Computed values

Formula  System  Theory  Remark  Result
pristine AlN (10$\bar{1}$0) facet  Si atom (in Cl4Si2; bonded to 2 Cl and Si, and to N of the surface; one of 2 alike) of reacted Si2Cl6 (split into Cl4Si2 (on Al and N) and 2 × Cl (on Al)), surface coverage 1.08 nm⁻²  HSE06 ΔSCF on r²SCAN+rVV10 geometries  its lab check passed, but had no case like this; other products may be lower  Si 2p3/2 core ionization energy (relative to the vacuum level of the surface with no adsorbate, calibrated using one experimental peak) 107.61 eV
hydroxylated monoclinic HfO2(-111), with 2.3 terminal OH and 2.3 bridging OH per nm²  Si atom (bonded to 2 H and N, and to 2 O of the surface) of intact adsorbed SiH3(NMe2), coverage 0.76 per nm²  r²SCAN ΔSCF on r²SCAN+rVV10 geometries  its lab check passed, but had no case like this  Si 2p3/2 core ionization energy (relative to the vacuum level of the surface with no adsorbate, calibrated using one experimental peak) 106.23 eV
β-Si$_{3}$N$_{4}$ (0001) with surface densities of 6.0 nm⁻² for NH$_{2}$ and 6.0 nm⁻² for NH  Si atom (in C2H7NSi; bonded to H and N, and to N of the surface) of the adsorbed product of the step N-SiH(NMe2)2* + H → N-SiH(NMe2)* + HNMe2 (earlier: SiH(NMe2)3 binds at N-H and loses NMe2 as HNMe2), surface coverage 0.67 nm⁻²  r²SCAN ΔSCF on r²SCAN+rVV10 geometries  its lab check passed, but had no case like this; the product may have lower forms  Si 2p3/2 core ionization energy (relative to the vacuum level of the surface with no adsorbate, calibrated using one experimental peak) 104.68 eV; E$_{B}$(Si 2p3/2) − E$_{B}$(substrate Si 2p3/2) 0.01 eV; initial-state term of ΔE$_{B}$(Si 2p3/2) relative to the substrate line -0.02 eV; relaxation contribution to the Si 2p3/2 chemical shift with respect to the substrate peak 0.03 eV
a-Al$_{2}$O$_{3}$ (7.2 OH/nm²)  Si atom (bonded to 3 O and C) of intact adsorbed (3-aminopropyl)triethoxysilane, surface coverage 0.45 nm⁻²  PBEsol ΔSCF on r²SCAN+rVV10 geometries  its lab check passed, but had no case like this; one small patch, and a learned potential made the glass; the surface is metastable, as it has a lower form  Si 2p3/2 core ionization energy (relative to the vacuum level of the surface with no adsorbate, calibrated using one experimental peak) 107.00 eV
Si(111), with one CH3 on each top Si atom  surface Si atom (bonded to 3 Si, and to C of the adsorbate; 1.9 Å below the adsorbate-free surface's top heavy atom) beside reacted CF2 (turned into C2H3F2 (with CH3 from the slab, on Si)), coverage 0.87 per nm²  r²SCAN ΔSCF on r²SCAN+rVV10 geometries  other products may be lower  Si 2p3/2 core ionization energy (relative to the vacuum level of the surface with no adsorbate, calibrated using one experimental peak) 103.45 eV; E$_{B}$(Si 2p3/2) − E$_{B}$(substrate Si 2p3/2) 0.40 eV; initial-state term of ΔE$_{B}$(Si 2p3/2) relative to the substrate line 0.20 eV; relaxation contribution to the Si 2p3/2 chemical shift with respect to the substrate peak 0.20 eV
clean Si$_{0.5}$Ge$_{0.5}$(100)-p(2×2) with buckled dimers  surface Si atom (bonded to 2 Si and Ge, and to O of the adsorbate; 0.7 Å below the adsorbate-free surface's top heavy atom) beside intact adsorbed H2O2, surface coverage 0.82 nm⁻²  r²SCAN ΔSCF on r²SCAN+rVV10 geometries  one random arrangement of the alloy; at best metastable, as a reacted form is lower  Si 2p3/2 core ionization energy (relative to the vacuum level of the surface with no adsorbate, calibrated using one experimental peak) 105.02 eV; E$_{B}$(Si 2p3/2) − E$_{B}$(substrate Si 2p3/2) 0.81 eV; initial-state term of ΔE$_{B}$(Si 2p3/2) relative to the substrate line 0.66 eV; relaxation contribution to the Si 2p3/2 chemical shift with respect to the substrate peak 0.15 eV
bare bixbyite In2O3(111)  Si atom (in ClH2Si; bonded to 2 H and Cl, and to O of the surface) of reacted SiH2Cl2 (split into ClH2Si (on O) and Cl (on In)), coverage 0.56 per nm²  PBEsol ΔSCF on r²SCAN+rVV10 geometries  its lab check passed, but had no case like this; other products may be lower  Si 2p3/2 core ionization energy (relative to the vacuum level of the surface with no adsorbate, calibrated using one experimental peak) 107.54 eV
bare anatase TiO2(101)  Si atom (in SiH2; bonded to 2 H, and to 2 O of the surface) of the adsorbed product of the step SiH3* → SiH2* + H* (earlier: SiH3(NiPr2) dissociates at its bond to NiPr2), coverage 0.86 per nm²  r²SCAN ΔSCF on r²SCAN+rVV10 geometries  its lab check passed, but had no case like this; the product may have lower forms  Si 2p3/2 core ionization energy (relative to the vacuum level of the surface with no adsorbate, calibrated using one experimental peak) 107.00 eV
adsorbate-free Ir(111)  Si atom (bonded to 2 C and 2 Cl) of intact adsorbed SiMe2Cl2, surface coverage 0.98 nm⁻²  RPBE ΔSCF on r²SCAN+rVV10 geometries  its lab check passed, but had no case like this; at best metastable, as a reacted form is lower  Si 2p3/2 BE (vs. E$_{F}$, one-point calibration to experiment) 101.62 eV
clean NiSi(010) surface (indexed in Pnma with b as the shortest axis)  surface Si atom (bonded to 4 Ni and Si, and to O of the adsorbate; level with the adsorbate-free surface's top heavy atom) beside intact adsorbed Cr(CO)6, surface coverage 0.89 nm⁻²  r²SCAN ΔSCF on r²SCAN+rVV10 geometries  its lab check passed, but had no case like this; the thin slab distorts; the surface is metastable, as it has a lower form; at best metastable, as a reacted form is lower  Si 2p3/2 BE (vs. E$_{F}$, one-point calibration to experiment) 99.78 eV; E$_{B}$(Si 2p3/2) − E$_{B}$(substrate Si 2p3/2) 0.21 eV; initial-state term of ΔE$_{B}$(Si 2p3/2) relative to the substrate line -0.01 eV; relaxation contribution to the Si 2p3/2 chemical shift with respect to the substrate peak 0.22 eV
clean (001) face of TiSi$_{2}$ in the C54 structure  surface Si atom (bonded to 2 Si and 4 Ti, and to Si of the adsorbate; 0.1 Å above the adsorbate-free surface's top heavy atom) beside reacted SiMe3F (split into C3H9Si (on Si and Ti) and F (on Ti)), surface coverage 0.64 nm⁻²  RPBE ΔSCF on r²SCAN+rVV10 geometries  its lab check passed, but had no case like this; the thin slab distorts; the surface is metastable, as it has a lower form; other products may be lower  Si 2p3/2 BE (vs. E$_{F}$, one-point calibration to experiment) 99.17 eV; E$_{B}$(Si 2p3/2) − E$_{B}$(substrate Si 2p3/2) 0.09 eV
pristine Cu$_{2}$O (111) facet  Si atom (in C8H21N2Si; bonded to H and 2 N, and to O and Cu of the surface) of reacted SiH2(NEt2)2 (split into C8H21N2Si (on Cu and O) and H (on Cu)), surface coverage 0.81 nm⁻²  HSE06 ΔSCF on r²SCAN+rVV10 geometries  its lab check passed, but had no case like this; another termination may be more stable; the surface is metastable, as it has a lower form; includes a rearrangement of the slab; other products may be lower  Si 2p3/2 core ionization energy (relative to the vacuum level of the surface with no adsorbate, calibrated using one experimental peak) 106.99 eV
dehydrated a-SiO$_{2}$ surface carrying free OH groups (1.4 per nm²) alongside strained, exposed Si atoms  surface Si atom (bonded to 4 O, and to 2 N of the adsorbate; 1.2 Å below the adsorbate-free surface's top heavy atom) beside intact adsorbed Ta(NMe2)5, surface coverage 0.69 nm⁻²  HSE06 ΔSCF on r²SCAN+rVV10 geometries  its lab check passed, but had no case like this; one small patch, and a learned potential made the glass; the surface is metastable, as it has a lower form; at best metastable, as a reacted form is lower  Si 2p3/2 core ionization energy (relative to the vacuum level of the surface with no adsorbate, calibrated using one experimental peak) 108.72 eV; E$_{B}$(Si 2p3/2) − E$_{B}$(substrate Si 2p3/2) -0.13 eV
ZrO$_{2}$($\bar{1}$11) (monoclinic, clean surface)  Si atom (bonded to H and 3 N, and to O of the surface) of intact adsorbed SiH(NMe2)3, surface coverage 0.75 nm⁻²  PBEsol ΔSCF on r²SCAN+rVV10 geometries  its lab check passed, but had no case like this  Si 2p3/2 core ionization energy (relative to the vacuum level of the surface with no adsorbate, calibrated using one experimental peak) 105.84 eV
adsorbate-free W(110)  Si atom (in SiH2; bonded to 2 H, and to 3 W of the surface) of reacted SiH3Cl (split into SiH3 (on W) and Cl (on W)), surface coverage 0.88 nm⁻²  r²SCAN ΔSCF on r²SCAN+rVV10 geometries  its lab check passed, but had no case like this; other products may be lower  Si 2p3/2 BE (vs. E$_{F}$, one-point calibration to experiment) 99.77 eV
adsorbate-free Pt(111)  Si atom (in C5H16NSi2; bonded to N and 3 C) of reacted SiMe3(NHSiMe3) (split into C5H16NSi2 (on Pt) and CH3 (on Pt)), surface coverage 0.94 nm⁻²  RPBE ΔSCF on r²SCAN+rVV10 geometries  its lab check passed, but had no case like this; other products may be lower  Si 2p3/2 BE (vs. E$_{F}$, one-point calibration to experiment) 100.48 eV